Calculated properties

GGA-PBE gives CdMnTe2 (Cm) (-1.5% uniaxial strain along [100]) a conduction-band effective mass of 0.16 m_0.
GGA-PBEsol gives CaTaNbO6 (F-43m) a conduction-band effective mass of 0.37 m_0.